Computed values

We ran r²SCAN+rVV10 on the reaction SiH3Me → SiH2Me* + H* (SiH3Me = methylsilane) on clean p(2×2)-reconstructed Si(100) surface with asymmetric dimers (supercell area of 1.18 nm²) and found that its Si-Si separation at the saddle point (bond formed in the reaction) is 2.81 Å, its H–Si separation at the saddle point for the bond that forms is 1.60 Å, its dTS(Si–H) of the bond cleaved in the reaction is 1.74 Å, its TS imaginary frequency (lower bound) is 139 1/cm and its ZPE contribution to the energy of the transition state measured from the separated reactants is 0.00 eV.